Simulation summary

Compound; Space group; Functional; Calculated VBM–CBM gap [eV]
K2ZnSi2O6; C2221; HSE06; 5.91